Ir2 La3 (R-3) | MS0 | electronic density of states near the Fermi level (within about 0.4 eV): 0.759 states/eV per atom
ordered In0.25Ga0.25Al0.5P0.5Sb0.5 (Cm) | r2SCAN | unit-cell parameter a: 15.46 Å | cell length b: 4.159 Å | unit cell dimension c: 7.235 Å | calculated density: 4.374 g/cm³ | avg. NN distance rNN: 2.506 Å | conventional unit cell angle β: 117.4 degrees
Au4 Cu1 (C2/m), point defect V(Cu)[0], 30-atom cell | r2SCAN | electronic density of states near the Fermi level (within about 0.4 eV): 0.276 states/eV per atom
Y3ScC2Se2 (P3m1), (11-20) surface, 7.3 Å film | r2SCAN+D3(BJ)-ATM | electron affinity (EA): 2.5 eV
Hf4 N5 Sc1 (C2/m) | r2SCAN | unit-cell parameter a: 5.534 Å | cell length b: 3.195 Å | unit cell dimension c: 13.18 Å
Hf2 O6 Pb1 Sr1 (Cm) | LDA (remark: doubtful: it includes the strain energy of another functional's geometry) | alloy formation enthalpy from the Ima2 parent compounds PbHfO3 and SrHfO3: 4.537 meV/atom
F4 Hg1 Na2 (C2/m), (001)-oriented surface, 10.2 Å film | PBEsol | calculated minimum direct band gap: 2.531 eV
zircon-type gadolinium vanadate, point defect Sr(Gd), 1 in 6 | vdW-DF2 | calculated largest gap near EF: 2.923 eV | calculated HOMO-LUMO gap: 0.000 eV